## SnS-type PbSnSSe monolayer with Sn and S on top and Pb and Se on the bottom, uniform P reversal, clamped lattice
PBEsol results
remark: not checked against measurements
switching barrier: 18.80 meV per 4-atom cell